First-principles data

formula & symmetry & system & functional & remark & result \\
\hline
a 6-atom Ru cluster on monolayer MoS2 & - & lowest form found, unreacted with the surface & rev-vdW-DF2 & the same calculation in r2SCAN+rVV10 missed its lab check; its magnetic state differs between methods & binding energy per atom against isolated adatoms (positive if bound) 1.43 eV; energy to detach one atom as an isolated adatom 1.88 eV; energy per atom relative to the bulk metal 2.54 eV; binding energy per atom against free atoms (positive if bound) 4.62 eV; energy to split into adsorbed clusters of 3 and 3 atoms 2.35 eV \\
β-Si3N4(0001) with 6.0 OH and 6.0 NH per nm² & - & reaction Mo(CO)6 → Mo(CO)5* + CO, 1.50 nm² cell, gas at 10 Pa & transition-state theory on r2SCAN+rVV10 & this method missed its lab check on sticking probabilities; the slab has a lower form & log10 of the net rate per site in s⁻¹, ignoring competing reactions (150 °C) -11.0; log10 of the net rate per site in s⁻¹, ignoring competing reactions (250 °C) -8.9; log10 of the net rate per site in s⁻¹, ignoring competing reactions (350 °C) -7.5; log10 of the net rate per site in s⁻¹, ignoring competing reactions (450 °C) -6.4 \\
BuSH adsorbed on amorphous SiO2 with 2.1 OSiMe3 and 2.1 OH per nm² & - & intact molecule, surface coverage 0.69 nm^-2 & ωB97M-V//r2SCAN+rVV10 & not checked against measurements; one small patch, and a learned potential made the glass; the surface is metastable, as it has a lower form & adsorption energy (negative if bound) -0.73 eV \\
tetragonal (P42/nmc) HfO2 with Mg on 6.25% of the cation sites and compensating vacancies on 3.12% of the O sites & - & clamped to the polar phase's (001) plane at +2% biaxial strain, in its own lowest orientation, one quasi-random Hf30Mg2O62 cell & r2SCAN+rVV10 & not checked against measurements; the tetragonal cell is distorted, and is tetragonal only on average & mean optical permittivity 4.55 \\
clean Cu(111) surface & - & inhibitor layer of 1,2-ethanedithiol (bound by ethanedithiol → C2H5S2* + ½ H2), supercell area of 1.48 nm² & RPBE//r2SCAN+rVV10 & r2SCAN+rVV10 missed its lab check on layers' densities and losses & reaction energy per added molecule (from 0 to 0.7 per nm²) -0.29 eV; reaction energy per added molecule (from 0.7 to 1.3 per nm²) -0.17 eV; reaction energy per added molecule (from 1.3 to 2 per nm²) -0.09 eV; reaction energy per added molecule (from 2 to 2.7 per nm²) 0.07 eV; reaction energy per added molecule (from 2.7 to 3.4 per nm²) 0.61 eV; reaction energy per added molecule (from 3.4 to 4 per nm²) 0.46 eV \\
amorphous multicomponent oxide with In, Ga and Zn cations in a mole ratio of 4:2:3 & - & O atom (bonded to 3 In and 1 Ga at 2.01 to 2.36 Å), sample 4, generated by quenching, no defect introduced & r2SCAN with semicore states & such values missed their lab check; a learned potential made the glass & quadrupole coupling C_Q of ¹⁷O 3.13 MHz \\
Pd$_{2}$Be & #139 & after r2SCAN structural relaxation & LAK + Boltzmann transport with a constant mean free path & the same calculation in r2SCAN missed its lab check; a component's sign depends on the scattering that is assumed & ordinary weak-field Hall coefficient at 295 K (negative if electron-like) (field along a) -0.816 ×10⁻¹⁰ m³/C; ordinary weak-field Hall coefficient at 295 K (negative if electron-like) (field along c) 0.298 ×10⁻¹⁰ m³/C; ordinary weak-field Hall coefficient at 295 K (negative if electron-like) (averaged over directions) -0.445 ×10⁻¹⁰ m³/C \\
bare TiN(100) slab & - & reaction RuO4 → RuO3* + O* at a full inhibitor layer of acetylacetone (enol) (bound by Hacac → C5H7O2* + ½ H2; 3.4 per nm²), less one molecule per cell,, 1.78 nm² surface unit cell, gas-phase pressure of 10 Pa & transition-state theory on optB88-vdW//r2SCAN+rVV10 & not checked against measurements; from a constrained structure, not a true saddle; its electronic state is in doubt; other bonds change too; with estimated vibrations & log10 of the net rate per site in s⁻¹, ignoring competing reactions (150 °C) 4.3; log10 of the net rate per site in s⁻¹, ignoring competing reactions (250 °C) 4.3; log10 of the net rate per site in s⁻¹, ignoring competing reactions (350 °C) 4.2 \\